rev-vdW-DF2 gives atomic O adsorbed on bare cubic TaN(100), distorted (surface coverage 0.65 /nm²) (remark: distant slab atoms move, so it may depend on the cell's size; the thin slab distorts; the surface is metastable, as it has a lower form; a bond of the surface opens) a shortest bond from adsorbate O to surface Ta of 1.95 Å.